DFT results

- Mg7NiO8 (space group P4/mmm): DFT-r2SCAN V/N 9.2 Å3/atom
- NiGe<sub>2</sub> (nickel digermanide) (space group C2/m): DFT-PBEsol density of electronic states g(E) within roughly 0.2 eV on either side of the Fermi level 0.332 states/eV per atom, G<sub>VRH</sub> 53.18 GPa, polycrystalline Young's modulus (Hill) 139.2 GPa, ν<sub>VRH</sub> 0.309, speed of sound (longitudinal, polycrystalline) 5.018 km s⁻¹, aggregate shear-wave velocity V<sub>S</sub> 2.640 km s⁻¹